| formula | space group | case | method | remark | ΔHf [eV/atom] | experiment |
|---|---|---|---|---|---|---|
| In5N2Sb2As | C2, #5 | - | PET-MAD-S 1.6 (machine-learned potential) | - | -0.05 | - |
| PdPtSi2 | Pmn21, #31 | - | r²SCAN | - | -0.61 | - |
| EuPb3 | P4/mmm | - | SevenNet-l3i5 (machine-learned potential) | - | -0.38 | EuPb3 (AuCu3 type, Pm-3m): formation enthalpy = -41.94 kcal/mol (298 K, DTA) |
| Co7MnO12 | P-1, #2 | - | PBE+U | - | -1.26 | - |
| Ta2Br | C2/m, #12 | - | r²SCAN | - | 0.12 | - |
| Bi3SbSe6 | R-3m, #166 | - | MACE-MPA-0+D3(BJ) (machine-learned potential) | - | -0.41 | - |
| GaFe2Mn | I4/mmm, #139 | - | SevenNet-l3i5 (machine-learned potential) | - | -0.10 | - |
| MoHfTi2Si4 | Pmm2, #25 | - | LDA | doubtful: it relaxed to a cell whose proportions differ from the given one's by over 8% | -0.46 | - |
| WSeTe | P-6m2, #187 | P-6m2-type order, 7% pairs of dissimilar atoms | rev-vdW-DF2 | - | -0.27 | - |
| H4FeNiO4 | P2/m | - | LDA | - | -1.21 | - |
| MoTa2NbC4 | Cmm2, #35 | - | PBE | - | -0.22 | - |
| Mg4GeBr4 | P-43m | - | PBE+D3(BJ) | - | -0.81 | - |
| Cd3Hg2S4Se | R3m, #160 | - | PBEsol | - | -0.43 | - |
| 4H-carborundum | - | - | PET-MAD-S 1.6 (machine-learned potential) | doubtful: it includes the strain energy of another functional's geometry | -0.34 | formation enthalpy = -66.6 kJ/mol (4H) |
| Cd4SnS4Se | I-4m2, #119 | - | PBE | doubtful: it includes the strain energy of another functional's geometry | -0.48 | - |
| SnPb4Se5 | I4/mmm, #139 | - | LAK | doubtful: it includes the strain energy of another functional's geometry | -0.56 | - |
| SnZnAc2 | Fm-3m, #225 | - | LAK | doubtful: it includes the strain energy of another functional's geometry | -0.44 | - |
| Ta2SiGe | Pmmm, #47 | - | PBE | - | -0.13 | - |
| Al3CoGd2 | P63/mmc, #194 | - | PBE+U | - | -0.44 | - |
| Nb3Ta2N5 | R-3m, #166 | - | PBE | - | -0.91 | - |
| CdHgSSe | R3m | - | PBE | - | -0.43 | - |
| MgHgSeTe | R3m, #160 | - | r²SCAN | doubtful: it includes the strain energy of another functional's geometry | -0.69 | - |
| Mo3HfTe8 | Pm, #6 | - | r²SCAN | doubtful: it includes the strain energy of another functional's geometry | -0.35 | - |
| RuZrSr2O6 | I4/m, #87 | - | PBE | - | -2.57 | - |